| crystal | space group | system | method | remark | result |
|---|---|---|---|---|---|
| Y-doped tetragonal (P42/nmc) Hf0.5Zr0.5O2 with Y on 6.25% of cation sites and compensating vacancies on 1.56% of O sites | - | clamped to the polar phase's (111) plane at +1% biaxial strain, in its own lowest orientation, one quasi-random Hf15Zr15Y2O63 cell | r²SCAN | the same calculation in r2SCAN+rVV10 missed its lab check; the tetragonal cell is distorted, and is tetragonal only on average | tr(ε^S)/3 (static, relative) 36.9; static permittivity normal to the film at fixed strain, with its fourfold axis at about 55° to the film's normal 30.5; lowest principal static dielectric constant at constant strain 20.2; intermediate principal static dielectric constant at constant strain 36.8; maximum principal value of the clamped static dielectric tensor (constant strain) 53.7 |
| Cp adsorbed on Rh(111) | - | - | rev-vdW-DF2 | - | net Bader charge of the adsorbate -0.12 e; work function shift on adsorption at 1 adsorbate per 1.01 nm² -0.87 eV; highest harmonic vibrational frequency of the adsorbate 3094 1/cm |
| carbon impurity at the (11-21)[1-100] symmetric tilt boundary in hexagonal close-packed ruthenium | - | one solute atom per 0.84 nm² | RPBE | only its sign in r2SCAN was checked against measurements | Rice-Wang ΔW_sep per solute, most favorable free-surface site on either side of the fracture (< 0 embrittling) -1.25 eV |
| cubic Al3Sc | Pm-3m, no. 221 | neutral Al vacancy (V_{Al}) | RPBE on r2SCAN geometries | not checked against measurements | formation energy referenced to bulk Al 1.35 eV |
| one added water molecule (whole or as two hydroxyls) in amorphous Ga-Zn oxide (Ga:Zn = 2:1) | - | at a site beside a void where it rests at charge 0 as two hydroxyls, with O bonded to Ga at 1.88 Å, Ga at 1.95 Å, and O bonded to Ga at 1.83 Å | HSE06 (relaxed in HSE06) | a learned potential made the glass; not checked against measurements, and a related check on crystals missed; one site in one model; includes a lasting rearrangement of the glass | energy difference ΔE (two hydroxyls minus intact molecule) -0.42 eV |
| atomic H adsorbed on Al-terminated θ-CuAl2(001) precovered with 4.1 C2H5 per nm² | - | 1.46 nm² cell | optB88-vdW//rev-vdW-DF2 | the same calculation in rev-vdW-DF2 missed its lab check on clean surfaces; the surface itself rearranges | ΔE_f (vs. H2(g)) -0.18 eV; coverage-induced change in adsorption energy from the clean surface (positive if weaker) -0.04 eV |
| an isolated pair of neutral Hf and Ta atoms | - | lowest electronic state found | scalar-relativistic r2SCAN | - | HOMO level at 0.9 Å separation -4.68 eV; HOMO level at 1 Å separation -4.22 eV; HOMO level at 1.1 Å separation -4.00 eV; HOMO level at 1.2 Å separation -3.95 eV; HOMO level at 1.3 Å separation -3.92 eV; HOMO level at 1.4 Å separation -3.41 eV |
| V_O in amorphous In-Zn-O (In:Zn = 1:3 at. ratio) | - | 153-atom sample no. 1 | r2SCAN + transition-state theory | a learned potential made the glass; not checked against measurements | diffusion activation energy of the defect (charge state +2, 100–400 °C) 0.76 eV; log10 of the pre-exponential factor of the diffusion coefficient in cm²/s, q = +2, from 100 to 400 °C -2.4 |